rev-vdW-DF2 run on AlH(EtCp) adsorbed on Al/Ru-terminated RuAl(110) (remark: an adsorbate's ring lies on the surface, and has nearly left its metal; some starts fell apart, so it may be short-lived) finished: internal Al-H bond length of the adsorbate = 1.94 Å